Computed values

InNbO$_4$ in No. 65 by r²SCAN shifted to the HSE06 gap → onset of direct absorption at 1 per μm 4.32 eV, calculated onset above band gap 0.74 eV, onset of direct absorption at 10 per μm 5.13 eV, direct absorption at 589 nm 0.00 per μm, efficiency of an ideal solar cell 0.5 μm thick by direct absorption 0.0 %
C$_5$H$_6$OS$_2$ in No. 33 by r²SCAN+rVV10 shifted to the HSE06 gap → onset of direct absorption at 1 per μm 4.03 eV, calculated onset above band gap 0.06 eV, onset of direct absorption at 10 per μm 4.07 eV, direct absorption at 589 nm 0.00 per μm, efficiency of an ideal solar cell 0.5 μm thick by direct absorption 0.0 %
MnVF$_4$ in No. 14 by r²SCAN+U shifted to the HSE06 gap → onset of direct absorption at 1 per μm 4.61 eV, calculated onset above band gap 1.39 eV, onset of direct absorption at 10 per μm 8.19 eV, direct absorption at 589 nm 0.00 per μm, efficiency of an ideal solar cell 0.5 μm thick by direct absorption 0.1 %
Ba$_3$CoO$_4$ in No. 15 by r²SCAN+U shifted to the HSE06 gap → onset of direct absorption at 1 per μm 3.70 eV, calculated onset above band gap 0.30 eV, onset of direct absorption at 10 per μm 4.19 eV, direct absorption at 589 nm 0.00 per μm, efficiency of an ideal solar cell 0.5 μm thick by direct absorption 0.7 %